{"compound": "MnFePd", "space_group": "Cm", "method": "GGA-PBE", "mean bond length between the Pd site and its 12 nearest neighbours [Å]": 2.688}
{"compound": "Fe3CoPd3", "space_group": "Cm", "method": "GGA-PBEsol", "mean bond length between the Pd site and its 12 nearest neighbours [Å]": 2.642}
{"compound": "Co3Pd2", "space_group": "C2/m", "method": "GGA-PBEsol", "mean bond length between the Pd site and its 12 nearest neighbours [Å]": 2.601}
{"compound": "PdFe2", "space_group": "C2/m", "method": "GGA-PBEsol", "remark": "not the ground state", "mean bond length between the Pd site and its 12 nearest neighbours [Å]": 2.650}